Computed values

According to DFT-r2SCAN, ZnMgLa2S5 in Cmc2_1, No. 36 has an elastic constant (C11) of 153 GPa, an elastic constant (C12) of 48.0 GPa, an elastic constant (C13) of 50.4 GPa, an elastic constant (C22) of 121 GPa, an elastic constant (C23) of 50.8 GPa and an elastic constant (C33) of 119 GPa.
At the DFT-r2SCAN level, ZnMg4 in I4/m, No. 87 shows an elastic constant (C16) of 3.5 GPa.